{"formula": "tantalum oxide nitride", "sg": "C2/m", "case": "holes", "xc": "r2SCAN + spin-orbit coupling", "Seebeck coefficient (1e+18 cm⁻³ doping, 300 K) [μV K⁻¹]": 705, "Seebeck coefficient (1e+19 cm⁻³ doping, 300 K) [μV K⁻¹]": 507, "Seebeck coefficient (1e+20 cm⁻³ doping, 300 K) [μV K⁻¹]": 311, "Seebeck coefficient (1e+21 cm⁻³ doping, 300 K) [μV K⁻¹]": 127}